DFT results

formula; symmetry; system; theory; result
ZrCs2ClBr5; I4mm; -; OFR2; energy of formation -2.00 eV/atom
TaSn3SSe7; P3m1; +1% biaxial strain in the (0001) plane, other dimensions held; DFT (LDA); density of states within about 0.4 eV of the Fermi level 0.234 states/eV per atom
SnCl3Br; Pmn21; at 0.5 GPa; HSE06+D3; longest distance from Cl to its first shell of neighbours 2.293 Å
Rb3FeH6; Fm-3m; -; DFT-r2SCAN; net moment 0.10 μB/atom
Au3Pt2; I4/mmm; -; DFT-PBEsol; "elastic constant C33 246.2 GPa; elastic constant C44 54.17 GPa; Poisson's ratio (Hill average) 0.411; longitudinal speed of sound in a polycrystal 3.655 km/s; transverse speed of sound in a polycrystal 1.418 km/s; elastic Debye temperature 189.4 K"
ZnHg3S3Te; Pm; -; PBE0; calculated band gap 1.19 eV
K3TeF; Pm-3m; -; DFT-r2SCAN; "hole mass (harmonic mean over directions) 0.760 m_e; shear modulus (Hill average) 15.82 GPa; Young's modulus (Hill average) 38.76 GPa; elastic constant C11 48.23 GPa; elastic constant C12 11.15 GPa"
Zr2HfBiN4; P2/m; -; DFT-HSE06; lowest optical phonon at the zone centre (negative if imaginary) -98.87 cm⁻¹